| crystal | symmetry | expt. | method | remark | net magnetic moment μ [μB/atom] |
|---|---|---|---|---|---|
| YSbS | I4/mmm | - | r²SCAN+rVV10 | - | 0.00 |
| In3La7Ba2N3 | Cmmm | - | PBE | - | 0.00 |
| ZnNiTb | Cmcm | - | r2SCAN | 4f moments left out | 0.00 |
| matlockite (lead chloride fluoride) | P4/nmm | - | r²SCAN+rVV10 | - | 0.00 |
| AcPdBiSb | P4/nmm | - | r2SCAN | - | 0.00 |
| thallic chloride | R-3c | - | r²SCAN+rVV10 | - | 0.00 |
| LiCaAu | F-43m | - | r2SCAN | - | 0.00 |
| ThGeSe | P4/nmm | - | r²SCAN+rVV10 | - | 0.00 |
| nickel disulphide | Pnnm | - | r2SCAN | - | 0.00 |
| Pt2SrSb2 | P4/nmm | - | r2SCAN | - | 0.00 |
| α-manganese monoarsenide | - | saturation moment per atom 1.7 μB (NiAs type) | PBE | - | 1.43 |
| Sr(HSeO3)2 | P-1 | - | r²SCAN+rVV10 | - | 0.00 |